First-principles data

With r²SCAN + one-dimensional multiphonon theory with HSE06 coupling, we obtain for Te on O's site in monoclinic HfO2 (space group P21/c) (on the O site with 4 Hf neighbours at a mean 2.20 Å, net spin 1 μB at charge +3 and 0 μB at charge +2, in a metastable form at charge +2) (remark: it has rearranged away from the named sites; one charge is never the lowest (negative U); from an extrapolated curve; other routes probably dominate; such values missed their lab check badly, and real capture can be far faster) a σn (direct multiphonon, 300 K, q = +3) of 5.5e-20 cm².
With DD-r²SCAN + one-dimensional multiphonon theory with HSE06 coupling, we obtain for Ti_{i} in β-Si3N4 (space group #176) (μ_tot(q = +1) = 3 μB, μ_tot(q = 0) = 2 μB) (remark: one charge is never the lowest (negative U); the carrier changes its orbital on the way; from an extrapolated curve; other routes probably dominate; such values missed their lab check badly, and real capture can be far faster) a σn (direct multiphonon, 300 K, q = +1) of 3e-18 cm².
With HSE06 + one-dimensional multiphonon theory, we obtain for As on N's site in wurtzite GaN (space group P63mc) (net spin 1 μB at charge +1 and 0 μB at charge 0) (remark: near or past the s-wave limit, so it only shows fast capture; such values missed their lab check badly, and real capture can be far faster) a hole capture cross-section σp at 300 K via direct multiphonon emission, defect charge q = 0 before capture of 6.3e-14 cm², a hole capture cross-section σp at 150 K via direct multiphonon emission, defect charge q = 0 before capture of 9.4e-14 cm², a hole capture cross-section σp at 450 K via direct multiphonon emission, defect charge q = 0 before capture of 4.7e-14 cm², a hole capture coefficient Cp at 300 K by direct multiphonon capture, initial charge state 0 of 6.3e-07 cm³/s and an activation energy of the hole capture cross section near 300 K for charge state 0 of -0.02 eV.
Calculations on Ag_{Ga} in β-Ga2O3 (6-coordinate Ga site, mean Ga–O bond length 2.00 Å, spin-only moments 2 μB (charge 0) and 1 μB (charge -1)) with HSE06 + one-dimensional multiphonon theory (remark: the host also self-traps holes; other routes probably dominate; such values missed their lab check badly, and real capture can be far faster) yield a hole capture cross-section σp at 300 K via direct multiphonon emission, defect charge q = -1 before capture of 1.7e-18 cm², a hole capture cross-section σp at 150 K via direct multiphonon emission, defect charge q = -1 before capture of 6.6e-19 cm², a hole capture cross-section σp at 450 K via direct multiphonon emission, defect charge q = -1 before capture of 6.3e-18 cm², a hole capture coefficient Cp at 300 K by direct multiphonon capture, initial charge state -1 of 1e-11 cm³/s and an activation energy of the hole capture cross section near 300 K for charge state -1 of 0.07 eV.
With HISS + one-dimensional multiphonon theory with HSE06 coupling, we obtain for Ni_{Si} in 3C-SiC (space group #216) (μ_tot(q = +2) = 0 μB, μ_tot(q = +1) = 1 μB) (remark: such values missed their lab check badly, and real capture can be far faster) a hole capture cross-section σp at 300 K via direct multiphonon emission, defect charge q = +1 before capture of 9.3e-18 cm².
With HISS + one-dimensional multiphonon theory with HSE06 coupling, we obtain for Al_{In} in bixbyite In2O3 (on In bonded to 6 O at 2.18 Å on average, magnetization 1 μB per cell at charge +1 and 0 μB per cell at charge 0, not the lowest-energy form at charge +1) (remark: the host also self-traps holes; from an extrapolated curve; such values missed their lab check badly, and real capture can be far faster) a hole capture cross-section σp at 300 K via direct multiphonon emission, defect charge q = 0 before capture of 2.2e-15 cm².
With HSE06 + one-dimensional multiphonon theory, we obtain for Zn_{Si} in alpha-quartz SiO2 (μ_tot(q = 0) = 0 μB, μ_tot(q = -1) = 1 μB) (remark: a lower electronic state was found; one vibration describes it poorly; near or past the s-wave limit, so it only shows fast capture; such values missed their lab check badly, and real capture can be far faster) a σn (direct multiphonon, 300 K, q = 0) of 1.2e-13 cm², a σn (direct multiphonon, 150 K, q = 0) of 1.8e-13 cm², a σn (direct multiphonon, 450 K, q = 0) of 9.4e-14 cm², a direct multiphonon rate coefficient for electron capture at T = 300 K into the defect with initial charge q = 0 of 2.1e-06 cm³/s and an activation energy of the electron capture cross-section near 300 K, charge state 0 of -0.02 eV.
Calculations on Zn_{In} in indium gallium zinc oxide InGaZnO4 (space group #10) (ordered-cation cell, In site, coordination number 6 (O), d_avg = 2.19 Å, M = 1 μB (q = 0), M = 0 μB (q = -1), metastable at q = -1) with r²SCAN + one-dimensional multiphonon theory with HSE06 coupling (remark: from an extrapolated curve; near or past the s-wave limit, so it only shows fast capture; such values missed their lab check badly, and real capture can be far faster) yield a hole capture cross-section σp at 300 K via direct multiphonon emission, defect charge q = -1 before capture of 3.7e-14 cm².
With HSE06 + one-dimensional multiphonon theory, we obtain for the V_{O}-H_{i} associate in zinc oxide ZnO (total magnetic moment 1 μB for q = +2 and 0 μB for q = +1, metastable configuration at q = +1) (remark: one charge is never the lowest (negative U); the pair isn't bound at some charges; near or past the s-wave limit, so it only shows fast capture; such values missed their lab check badly, and real capture can be far faster) a σn (direct multiphonon, 300 K, q = +2) of 2.8e-13 cm², a σn (direct multiphonon, 150 K, q = +2) of 1.7e-13 cm², a σn (direct multiphonon, 450 K, q = +2) of 4e-13 cm², a direct multiphonon rate coefficient for electron capture at T = 300 K into the defect with initial charge q = +2 of 6.6e-06 cm³/s and an activation energy of the electron capture cross-section near 300 K, charge state +2 of 0.02 eV.
With r²SCAN + one-dimensional multiphonon theory with HSE06 coupling, we obtain for the S_{Si}-V_{Si} associate in Si (μ_tot(q = +1) = 1 μB, μ_tot(q = 0) = 0 μB) (remark: the spin is unsure; a lower electronic state was found; the carrier changes its orbital on the way; from an extrapolated curve; other routes probably dominate; such values missed their lab check badly, and real capture can be far faster) a σn (direct multiphonon, 300 K, q = +1) of 1.3e-13 cm².
Calculations on Y on Al's site in alpha-Al2O3 (space group R-3c) (net spin 1 μB at charge +1 and 0 μB at charge 0) with HSE06 + one-dimensional multiphonon theory (remark: from an extrapolated curve; such values missed their lab check badly, and real capture can be far faster) yield a hole capture cross-section σp at 300 K via direct multiphonon emission, defect charge q = 0 before capture of 2.7e-18 cm², a hole capture cross-section σp at 150 K via direct multiphonon emission, defect charge q = 0 before capture of 1.3e-18 cm², a hole capture cross-section σp at 450 K via direct multiphonon emission, defect charge q = 0 before capture of 5.8e-18 cm², a hole capture coefficient Cp at 300 K by direct multiphonon capture, initial charge state 0 of 2.2e-11 cm³/s and an activation energy of the hole capture cross section near 300 K for charge state 0 of 0.05 eV.
With HSE06 + one-dimensional multiphonon theory, we obtain for Hg_{Al} in aluminum nitride AlN (μ_tot(q = +1) = 2 μB, μ_tot(q = 0) = 1 μB) (remark: from an extrapolated curve; other routes probably dominate; such values missed their lab check badly, and real capture can be far faster) a hole capture cross-section σp at 300 K via direct multiphonon emission, defect charge q = 0 before capture of 3.8e-17 cm², a hole capture cross-section σp at 150 K via direct multiphonon emission, defect charge q = 0 before capture of 5.4e-17 cm², a hole capture cross-section σp at 450 K via direct multiphonon emission, defect charge q = 0 before capture of 3.1e-17 cm², a hole capture coefficient Cp at 300 K by direct multiphonon capture, initial charge state 0 of 3.5e-10 cm³/s and an activation energy of the hole capture cross section near 300 K for charge state 0 of -0.01 eV.